| Compound | Symmetry | System | Theory | Remark | Kinematic threshold energy E_th of incident Xe ions for any lasting lattice damage [eV] | E_min of electrons to transfer E_d (any surviving defect) [keV] |
|---|---|---|---|---|---|---|
| cubic C | Fd-3m | knocked-on carbon atom, PKA coordinated by 4 C, 184-atom supercell, 0 K, recoil direction [-1 -0.32 -0.49], 54° from the direction to a bonded neighbor, impact parameter 0.4 Å with the C atom 2.9 Å ahead | r2SCAN molecular dynamics | not checked against measurements; from the kinematics of one head-on collision with a free atom | 133 | 189 |
| Si3N4 | - | knocked-on silicon atom, 182-atom β-Si3N4-type supercell at 0 K, struck atom bound to 4 nitrogen atoms, momentum transferred roughly 3° off the [10-10] direction and 51° off the direction of a bonded atom, along a line passing 1.1 Å from the silicon atom 2.8 Å further on | r2SCAN molecular dynamics | not checked against measurements; from the kinematics of one head-on collision with a free atom | 58.9 | 331 |